Simulation summary

Li2LuBiTe4 in P2/m by DFT-PBEsol (remark: doubtful) → electron effective mass 0.23 m_e
Ti3Ge in Cmcm by PET-OMat-S (machine-learned potential) (remark: without LO-TO splitting) → highest phonon wavenumber at q = 0 (without LO–TO splitting) 280 1/cm
TaV3N4 in Cmm2 by DFT-r2SCAN → ΔHf -1.33 eV atom⁻¹
ZrAuCuAl in F-43m by DFT-HSE06 → ΔHf -0.48 eV atom⁻¹
Pt2CuAl5 in Pm, on the lattice of Ni2CuAl5 by optB88-vdW → mean density of states in a window of roughly ±0.2 eV centred on EF 0.276 states/eV per atom
RaAuSF in P4/nmm by DFT-r2SCAN → ΔHf -2.02 eV atom⁻¹
In5GaS8 in I-4 by DFT-r2SCAN → ΔHf -0.67 eV atom⁻¹
niobium monotelluride in P-6m2 by r²SCAN+SOC → mean atomic volume 21.7 A^3/atom
Pb3Bi2Te6 in R-3m by rVV10 → mh* (harmonic average over directions) 0.128 m_e, G_Hill 21.59 GPa, VRH-averaged elastic modulus E 54.24 GPa, C11 69.18 GPa, C12 18.62 GPa
Hf2N2Te in Immm by WC (remark: doubtful) → electron effective mass 0.31 m_e
Mn2NiGe in P4/mmm by r²SCAN+rVV10 → net spin moment 1.92 μB per atom
Ca6PtAg in Amm2 by DFT-HSE06 → mean atomic volume 33.4 A^3/atom